DFT results

monoclinic HfO2(010) between TiN(001) electrodes with 3.7 more O per nm², O atom (bonded to 1 Al at 1.84 Å and 2 Hf at 2.02 to 2.15 Å; bonded to the added Al; 4.1 Å into the monoclinic HfO2(010) from the electrode's outer plane) at Al on Hf's site (3.3 Å into the monoclinic HfO2(010) from the electrode's outer plane) in a stack; r2SCAN ΔSCF (remark: atoms' shifts narrowly missed their lab check; one small model of the interface); E_B(O 1s, with defect) − E_B(O 1s, same atom without defect) -0.05 eV
amorphous InGaZnO4 of low density (5.24 g/cm³), O atom (bonded to 1 In, 1 Ga and 1 Zn; 3.37 Å from the defect) at an O vacancy (charge +2; the missing O was bonded to 1 In, 1 Ga and 1 Zn; nearest metals Ga at 2.1 Å, In at 2.4 Å, Zn at 2.4 Å, Zn at 2.8 Å and In at 3.2 Å); LAK on r2SCAN geometries (remark: such values missed their lab check; a learned potential made the glass); nuclear quadrupole coupling constant C_Q of ¹⁷O 4.62 MHz
pentamolybdenum trisilicide (100) (I4/mcm, no. 140), outer planes as cut: Si2/Mo2/Mo2Si2/Mo2 at depths of 0.0/0.9/1.6/2.4 Å, axes: 9.7 × 9.7 × 4.9 Å; optB88-vdW//rev-vdW-DF2 (remark: not checked against measurements); surface formation energy (at mid-range chemical potentials) 2.20 J/m^2
hydroxyl-covered β-Ga2O3(010) slab with 5.8 terminal and 5.8 bridging OH per nm² of surface, surface O atom (bonded to 3 Ga; 1.9 Å below the surface's top heavy atom; one of 4 alike); r2SCAN on r2SCAN+rVV10 geometries; ground-state QTAIM charge of O -1.28 e; net Bader charge of the core-ionized oxygen atom, core-hole charge included -0.78 e; CLS_max − CLS_min for O 1s over like atoms (initial state) 0.16 eV
gas-phase reaction Al(CH3CH(CH2)CH3)2Cl → Al(CH3CH(CH2)CH3)Cl + CH3CH(CH2)CH3; a collision-limit estimate on CCSD(T)//PBE0-D3(BJ) with Lindemann falloff (remark: not checked against measurements); upper bound on the rate constant as log10(k/s⁻¹), 300 °C, 100 Pa N2 -9.6
germanium, substitutional Ru (Ru_Ge), in its lowest form at each charge; HSE06 hybrid DFT; ΔE^f (q = 0, hydrostatic, ΔV/V_0 = -1.5%) -32 meV; ΔE^f (q = 0, hydrostatic, ΔV/V_0 = +1.5%) 32 meV; E_f(ε) − E_f(0) for charge state q = 0, biaxial strain ε = -2% in the (001) plane, most favorable orientation -69 meV; E_f(ε) − E_f(0) for charge state q = 0, biaxial strain ε = +2% in the (001) plane, most favorable orientation 45 meV; strain-induced shift in formation energy for the lowest-energy defect orientation, uniaxial stress along [110], -1% strain, q = 0 -15 meV; strain-induced shift in formation energy for the lowest-energy defect orientation, uniaxial stress along [110], +1% strain, q = 0 12 meV
silicon, complex of substitutional B and substitutional Ge (B_Si–Ge_Si), charge -1, C3v symmetry, atom: the defect's B, with 3 Si and 1 Ge as neighbours; r2SCAN meta-GGA; ω_E (stiffest axis, all other atoms clamped) 575 cm-1; Einstein wavenumber along the intermediate principal axis (all other atoms fixed) 574 cm-1; ν̃_E (softest axis, all other atoms fixed) 534 cm-1
C–O bond scission in cyclo[CH(O)CHCHCHCH]* to give C5H5* and O* on Mo(111); rev-vdW-DF2 (remark: this method missed its lab check); E_a from the adsorbed reactant 0.27 eV
hexagonal lanthana (P-3m1, no. 164), complex of H at an interstitial site and an O interstitial (H_i–O_i), in its lowest form at each charge; DD-r2SCAN (remark: not checked against measurements); relaxation volume for q = +1, E_F at the VBM 20.1 Å³; relaxation volume for q = +1, E_F at the CBM 20.6 Å³; strain derivative of the defect formation energy, dE_f/dε, for biaxial tension in the (001) plane, q = +1, E_F at the VBM -156 meV/%; rate of change of the formation energy with uniaxial-stress tensile strain along [100], q = +1, Fermi energy at the valence band edge, lowest value over orientations -49 meV/%; strain coefficient of the formation energy (tension positive) for uniaxial loading along [100] with free lateral relaxation, most positive over orientations, charge +1, Fermi level at E_V 4 meV/%
gallium(III) nitride, Ni at an interstitial site (Ni_i), in its lowest form at each charge; DD-r2SCAN (remark: not checked against measurements); relaxation volume in charge state 0 12.7 Å³; biaxial strain coefficient of the formation energy, (001) plane, tensile strain positive, charge state q = 0 -264 meV/%; minimum ∂E_form/∂ε over orientations, uniaxial tension along [100] with lateral relaxation, charge state 0 -101 meV/%; rate of change of the formation energy with uniaxial-stress tensile strain along [100], q = 0, highest value over orientations -64 meV/%
gas-phase reaction Ta(NtBu)(OH)3 → Ta(NtBu)(OH)2 + OH; ωB97M(2)//PBE0-D3(BJ) (remark: not checked against measurements); bond strength as the dissociation enthalpy at T = 298 K 523.1 kJ/mol
a-InGaZnO (In:Ga:Zn = 4:2:3), O atom (bonded to 1 In, 1 Ga and 1 Zn at 1.85 to 2.18 Å), defect-free, quenched sample 4; LAK on r2SCAN geometries (remark: such values missed their lab check; a learned potential made the glass); nuclear quadrupole coupling constant C_Q of ¹⁷O 4.52 MHz
pristine (111) facet of Ag, ordered monolayer of the thiol C8H18S (R-SH → RS* + ½ H2, R = octyl), 5.56 molecules per nm², 2 per cell; rev-vdW-DF2 (remark: not checked against measurements; without the metal adatoms that real thiolates bind); energy change per molecule on reaction of the gas with the uncoated surface (negative if energy is released) -1.27 eV; area-normalised energy of reaction between the uncoated substrate and the vapour (negative when exothermic) -7.0 eV/nm²
CH3CH(CH2)CH3 adsorbed on Al-terminated theta-CuAl2(001); rev-vdW-DF2 (remark: this method missed its lab check); reaction energy of formation from gaseous CH4 and gaseous H2 1.97 eV
Sb in place of one Rh atom 5.2 Å below the Rh(110) surface; rev-vdW-DF2 (remark: this method missed its lab check on pure metals); formation energy of substitutional Sb at the Rh site relative to SbH3(g) − 3/2 H2(g) and Rh(s) -1.76 eV
amorphous indium-gallium oxide (1:5 In:Ga), In atom (bonded to 5 O at 2.05 to 2.32 Å), defect-free, quenched sample 1; LAK on r2SCAN geometries (remark: such values missed their lab check, which had only other elements; a learned potential made the glass); quadrupole coupling constant C_Q of ¹¹⁵In -290 MHz
heavily doped SiGe (F-43m) with 3.7% substitution of Si by Al ([Al] = 8.7×10²⁰ cm⁻³), ordered alloy, periodic array of neutral dopants, at the undoped r2SCAN lattice, no spin-orbit coupling; TASK on r2SCAN geometries (remark: not checked against measurements); impurity potential seen by holes 0.43 eV from E_V at a crystal momentum transfer of 0.65 Å⁻¹ (rms matrix element × V_cell) 43 eV Å³
amorphous gallium-zinc oxide (2:1 Ga:Zn), Zn atom (neighbours O at 1.91, 1.93, 2.02 and 2.04 Å; nearest metal Ga at 3.05 Å; 4.2 Å from the defect) at an O vacancy holding one H (charge 0; as H on metal; the missing O was bonded to 3 Ga; nearest metals Ga at 1.5 Å, Ga at 2.0 Å, Ga at 2.7 Å, Zn at 2.8 Å and Zn at 3.4 Å); HSE06 on r2SCAN geometries (remark: not checked against measurements; a learned potential made the glass; the isotropic part lacks core polarization; this form is never the stable one in HSE06); isotropic HFCC of ⁶⁷Zn 16.7 MHz; zinc-67 principal hyperfine parameter A of smallest magnitude 16.1 MHz; principal ⁶⁷Zn hyperfine coupling constant of intermediate magnitude 16.2 MHz; largest-magnitude principal value of the ⁶⁷Zn hyperfine tensor 18.0 MHz
Ru (P63/mmc), O-O pair (interstitial O), 96-site supercell, 1.95 Å apart, sharing 3 host neighbours, each O beside 4 Ru; RPBE on rescaled r2SCAN geometries (remark: not checked against measurements; the interaction reaches far, so further shells and periodic images may matter); binding energy (positive for attraction) -2.026 eV
ionizing electron–molecule collision e + Te(CF3) → CF3 + Te⁺ + 2e in the gas phase; CCSD(T)//ωB97X-D3(BJ) (remark: not checked against measurements); thermochemical onset at 0 K 10.96 eV
gas-phase DI channel e⁻ + POCl → 2e⁻ + PCl⁺ + O; r2SCAN-D4//ωB97X-D3(BJ) (remark: not checked against measurements); thermochemical onset at 0 K 15.73 eV
bare C54-TiSi2(001), MoCl5 adsorbed, 1.57 nm² cell; transition-state theory on optB88-vdW//r2SCAN+rVV10 (remark: not checked against measurements; the slab has a lower form); Arrhenius desorption activation energy of the intact molecule at 250 °C 6.88 eV; log10 of the rate coefficient for molecular desorption in s⁻¹ at 150 °C -62.9; log10 of the rate coefficient for molecular desorption in s⁻¹ at 250 °C -47.2; log10 of the rate coefficient for molecular desorption in s⁻¹ at 350 °C -36.6; log10 of the rate coefficient for molecular desorption in s⁻¹ at 450 °C -29.0
rutile SnO2 (P42/mnm), Ni on Sn's site, neutral, 1e20 defects/cm³; PBEsol (partly with r2SCAN force constants) + T-matrix and Boltzmann transport (remark: the same calculation in r2SCAN missed its lab check); mean phonon scattering rate at 1.5 THz due solely to defect-induced IFC changes 0.49 ns⁻¹; mean phonon scattering rate at 2 THz due solely to defect-induced IFC changes 1.7 ns⁻¹; mean phonon scattering rate at 3 THz due solely to defect-induced IFC changes 40 ns⁻¹; mean phonon scattering rate at 4 THz due solely to defect-induced IFC changes 62 ns⁻¹; mean phonon scattering rate at 6 THz due solely to defect-induced IFC changes 64 ns⁻¹; mean phonon scattering rate at 8 THz due solely to defect-induced IFC changes 57 ns⁻¹
CH3N(CH2)CH3 adsorbed on W(110); rev-vdW-DF2; nearest-neighbour C_ads–W_surf distance 2.29 Å; nearest-neighbour N_ads–W_surf distance 2.25 Å; d_max(C-N) within the adsorbate 1.51 Å
the gas-phase dissociative ionization e⁻ + HfEtCl2 → HfCl2⁺ + C2H5 + 2 e⁻; B2GP-PLYP-D3(BJ)//ωB97X-D3(BJ) (remark: not checked against measurements); thermochemical onset at 0 K 10.37 eV
O dangling bond (backed by two Hf) with F in place of the O near the interface of amorphous HfO2 on monolayer WSe2, 1.5 Å into the amorphous HfO2 from interface 1; HSE06+D3(BJ) (remark: one site in one model; not checked against measurements); passivation reaction energy (negative if exothermic) exchanging atoms with F2 molecules and O2 molecules (Fermi level at mid-gap of monolayer WSe2) -1.41 eV
an antiparallel bilayer of ZrSe2 sliding from AbC AcB to AbC BaC stacking, under a vertical pressure of 2 GPa, sites lettered from the bottom, anions in capitals; DFT-LDA (remark: the same calculation in r2SCAN+rVV10 missed its lab check; rough, as the gap is nearly or fully closed); Frenkel–Kontorova soliton width for a shear wall 3.22 nm
clean (100) surface of TiN, surface Ti atom (bonded to 5 N, and to O of the adsorbate; 0.1 Å above the adsorbate-free surface's top heavy atom) beside intact adsorbed NO, coverage 0.86 per nm²; r2SCAN ΔSCF on r2SCAN+rVV10 geometries (remark: its lab check passed, but had no case like this; its calibration, in a metal, may not carry over); binding energy of the Ti 2p3/2 photoemission line (zero at the Fermi level, calibrated using one measured line) 455.28 eV
a-InGaZnO (In:Ga:Zn = 2:2:1), O atom (bonded to 3 In and 1 Zn; 2.71 Å from the defect) at interstitial H (charge -1; as H on metal; nearest metals In at 1.9 Å, In at 2.0 Å, In at 2.2 Å, Zn at 2.9 Å and Ga at 3.2 Å); HSE06 on r2SCAN geometries (remark: such values missed their lab check; a learned potential made the glass; usually not the lowest form at this charge); nuclear quadrupole coupling constant C_Q of ¹⁷O -2.62 MHz
reaction RuO2* → RuO* + O* on Ru/Si-terminated CsCl-type RuSi(110); rev-vdW-DF2 (remark: this method missed its lab check; the barrier may be too low, as DFT didn't follow the whole path; the barrier may be far too high, as the path may not begin at the reactant's lowest pose); saddle-point energy with respect to the gaseous reactant -3.55 eV
amorphous In-Ga-Zn oxide (In:Ga:Zn = 1:1:4), In atom (with a share of the trapped electrons; neighbours O at 2.17, 2.17 and 2.43 Å; nearest metal Zn at 2.70 Å; 1.08 Å from the defect) at an O vacancy (charge 0; the missing O was bonded to 1 In, 1 Ga and 1 Zn; nearest metals In at 1.1 Å, Zn at 1.8 Å, Ga at 2.9 Å, Zn at 3.1 Å and Zn at 3.3 Å); r2SCAN meta-GGA (remark: not checked against measurements; a learned potential made the glass; with the core hole its sign may differ); initial-state In 1s binding energy relative to the average for indium in the defect-free film 0.77 eV; In 1s binding energy shift in the initial-state approximation, relative to the same atom without the defect 0.64 eV
Al7BN8 (Cm, no. 8), Zn substitutional on Al (Zn_Al), an ordered alloy, on the 4b site with 4 N neighbours at a mean 1.90 Å; HSE06 hybrid DFT; nearest-neighbour Zn–N distance, charge state +3 1.84 Å; off-center displacement of Zn (charge state +3) 0.33 Å; nearest-neighbour Zn–N distance, charge state +2 1.87 Å; off-center displacement of Zn (charge state +2) 0.27 Å; nearest-neighbour Zn–N distance, charge state -1 1.98 Å; off-center displacement of Zn (charge state -1) 0.03 Å